Calculated properties

| compound | space group | case | method | remark | result |
|---|---|---|---|---|---|
| Rh | Fm-3m | Va<sub>Rh</sub>-mediated Ag<sub>Rh</sub> diffusion, path: the lowest for long-range travel | RPBE | the same calculation in PBEsol missed its lab check | migration volume (positive if pressure raises the barrier) 3.0 Å^3; rate of change of the diffusion barrier with equibiaxial tensile strain in the (111) plane, lowest value over orientations -85 meV/%; biaxial strain sensitivity of the activation energy for migration, (111) plane, tension positive, signed maximum over orientations -50 meV/%; minimum strain derivative of the migration barrier over orientations, uniaxial stress along [100] (tensile strain positive) -121 meV/%; max. dE_m/dε over orientations (uniaxial stress ∥ [100], tensile ε > 0) 44 meV/% |
| 3C-SiC | F-43m | Y on C's site, charge +3, Y relaxed off the site, no free-carrier scattering | HSE06 (partly with r2SCAN force constants) + T-matrix and Boltzmann transport | the same calculation in r2SCAN missed its lab check on dopants that give free carriers; the defect's scattering is probably a little low; may not be converged in the phonon mesh; rough, as it's largely extrapolated to long waves; from a small supercell, whose images affect the defect strongly | lattice thermal conductivity (LTC) with 1 × 10^21 defects/cm^3 at T = 300 K 42.1 W/mK |
| an isolated pair of neutral Ne and Cr atoms | - | lowest electronic state found, relative to the separate atoms | scalar-relativistic PBE0 | not checked against measurements | interatomic potential at 2.6 Å 0.158 eV; interatomic potential at 2.8 Å 0.093 eV |
| rhombohedral LaAlO3 | R-3c | vacancy of Al next to a vacancy of O, in its lowest form at each charge | HSE06 | rough, as the host's stress is far from linear; not checked against measurements | pressure coefficient of ε(-2/-3) − E<sub>V</sub> 13 meV/GPa; shift per unit pressure of the (-2/-3) trap depth measured from the conduction band edge, E<sub>C</sub> − E<sub>T</sub> -22 meV/GPa |
| orthorhombic Mo<sub>2</sub>C | - | - | RPBE//rev-vdW-DF2 | not checked against measurements | heat of formation at 298 K from harmonic phonons -0.148 eV atom⁻¹ |
| clean GaN(10-10) surface | - | reaction Si (adatom) + Ga (top layer) → Si (top layer) + Ga (adatom) (an adatom's exchange into the top layer), A = 1.32 nm² per surface cell | RPBE//r2SCAN+rVV10 | not checked against measurements | activation energy barrier (E<sub>a</sub>) 0.80 eV; reverse activation barrier E<sub>a</sub>(rev) 2.55 eV |
| one additional F atom incorporated in an amorphous Ta<sub>36</sub>Si<sub>14</sub>N<sub>50</sub> matrix | - | in one cell, at the most stable site, with nearby atoms Ta 2.07, Ta 2.09, N 2.49 Å away | r2SCAN | a learned potential made the glass | wavenumber of the lowest of three localised fluorine modes in a rigid host 327 cm^-1; middle of the three F normal-mode frequencies in a rigid host 411 cm^-1; fluorine vibrational wavenumber in the fixed host (highest of three modes) 432 cm^-1 |
| reaction CF<sub>3</sub>CH=CHCF<sub>3</sub>(g) + e⁻ → CF<sub>3</sub>CHCHCF<sub>2</sub>⁺(g) + F⁻(g) + e⁻ | - | parent molecule: (E)-1,1,1,4,4,4-hexafluoro-2-butene | CCSD(T)//ωB97X-D3(BJ) | not checked against measurements | thermochemical threshold at 0 K 9.79 eV |